{"compound": "SnAg2Se2Te", "space_group": "Cm", "system": "Bi(Te), substituted fraction x = 1/6", "method": "vdW-DF2", "remark": "doubtful: it includes the strain energy of another functional's geometry", "ΔE_sub [eV]": 0.6}
{"compound": "delafossite AgInO2", "space_group": "R-3m", "system": "Pd substituting for In, 1 in 7", "method": "DFT-HSE06", "remark": "doubtful: it includes the strain energy of another functional's geometry", "ΔE_sub [eV]": 3.8}
{"compound": "pentatitanium trisilicide (Ti5Si3)", "space_group": "P63/mcm", "system": "Na(Ti) (15-fold site), substituted fraction x = 1/20", "method": "DFT-HSE06", "ΔE_sub [eV]": 3.2}
{"compound": "Ni7RhYMg3", "space_group": "Cm", "system": "Ca(Mg) (next to 1 Mg, 9 Ni, 3 Rh and 3 Y), substituted fraction x = 1/9", "method": "DFT-r2SCAN", "ΔE_sub [eV]": 0.1}
{"compound": "Ag2Pd9Cr", "space_group": "P4/mmm", "system": "Mo(Cr), substituted fraction x = 1/4", "method": "MACE-MPA-0 (machine-learned potential)", "remark": "not the ground state", "ΔE_sub [eV]": -0.3}
{"compound": "Ca4Sr4Ba5", "space_group": "P-1", "system": "La(Sr), substituted fraction x = 1/8", "method": "r2SCAN+SOC", "remark": "doubtful: it includes the strain energy of another functional's geometry", "ΔE_sub [eV]": 0.5}
{"compound": "Sn3Pb4S5Se2", "space_group": "Cm", "system": "Sb(Sn) (site 1 of 3), substituted fraction x = 1/9", "method": "vdW-DF3-opt1", "remark": "doubtful: it includes the strain energy of another functional's geometry", "ΔE_sub [eV]": 1.0}
{"compound": "Pd3Sr2", "space_group": "C2/c", "system": "Ta(Sr), substituted fraction x = 1/12", "method": "DFT-PBEsol", "ΔE_sub [eV]": 2.8}
{"compound": "ytterbium nickel borocarbide (YbNi2B2C)", "space_group": "I4/mmm", "system": "Ge(C), substituted fraction x = 1/5", "method": "OFR2", "remark": "doubtful: it includes the strain energy of another functional's geometry", "ΔE_sub [eV]": 2.4}
{"compound": "monoclinic arsenic(III) selenide", "system": "Si(As) (site 2 of 2), substituted fraction x = 1/16", "method": "rVV10", "remark": "doubtful: this method may have relaxed the cell to another structure than the given one", "ΔE_sub [eV]": 0.5}
{"compound": "Pb3SSe2", "space_group": "C2/c", "system": "Cl(S), substituted fraction x = 1/6", "method": "DFT-r2SCAN", "remark": "doubtful", "ΔE_sub [eV]": -0.3}
{"compound": "Nb4Ta2As3P3", "space_group": "P1", "system": "Hf(Nb) (site 3 of 4), substituted fraction x = 1/16", "method": "MS0", "remark": "doubtful: it includes the strain energy of another functional's geometry", "ΔE_sub [eV]": -0.3}
{"compound": "Sc4GeC2Bi", "space_group": "P-6m2", "system": "P(C), substituted fraction x = 1/8", "method": "DFT-r2SCAN", "remark": "doubtful: the cells may differ in a second way, such as a distortion that only some of them made, so their differences needn't come from the stated change", "ΔE_sub [eV]": -0.9}
{"compound": "B2 IrAl", "space_group": "Pm-3m", "system": "Pd substituting for Al, 1 in 16", "method": "DFT-HSE06", "ΔE_sub [eV]": 2.4}
{"compound": "FeGe2", "space_group": "I4/mcm", "system": "Pb substituting for Ge, 1 in 16", "method": "DFT-PBEsol", "ΔE_sub [eV]": 1.5}
{"compound": "SrMg2PtSi", "space_group": "I4mm", "system": "Au substituting for Pt, 1 in 5", "method": "DFT-PBEsol", "ΔE_sub [eV]": 0.3}
{"compound": "GaTi4C2Se", "space_group": "P-6m2", "system": "vanadium atom occupying a titanium lattice site (site 2 of 2), substituted fraction x = 1/16", "method": "DFT-HSE06", "ΔE_sub [eV]": 0.7}
{"compound": "AlInCu2O4", "space_group": "Pmma", "system": "Mg(Cu) (site 1 of 2), substituted fraction x = 1/8", "method": "DFT-HSE06", "remark": "doubtful: it includes the strain energy of another functional's geometry", "ΔE_sub [eV]": -0.5}
{"compound": "BiIn4Te3", "space_group": "I4/mmm", "system": "I(Te) (site 1 of 2), substituted fraction x = 1/12", "method": "MS-PBEl", "remark": "doubtful: it includes the strain energy of another functional's geometry", "ΔE_sub [eV]": 0.3}
{"compound": "VNbSb4", "space_group": "Cm", "system": "W(Nb), substituted fraction x = 1/6", "method": "optB88-vdW", "remark": "doubtful: it includes the strain energy of another functional's geometry", "ΔE_sub [eV]": 1.6}
{"compound": "PdIn", "space_group": "Pm-3m", "system": "Ru substituting for In, 1 in 16", "method": "DFT-r2SCAN", "ΔE_sub [eV]": 2.2}
{"compound": "SrLaAsSe", "space_group": "R3m", "system": "Br substituting for Se, 1 in 7", "method": "DFT-PBEsol", "remark": "doubtful", "ΔE_sub [eV]": 0.1}
{"compound": "Hf3Zr2TaN6", "space_group": "P3m1", "system": "S substituting for N (site 5 of 6), 1 in 24", "method": "DFT-r2SCAN", "remark": "doubtful", "ΔE_sub [eV]": 2.6}
{"compound": "Rh2Pt", "space_group": "P-3m1", "system": "Ir substituting for Pt, 1 in 9", "method": "DFT (LDA)", "remark": "doubtful: it includes the strain energy of another functional's geometry", "ΔE_sub [eV]": 0.1}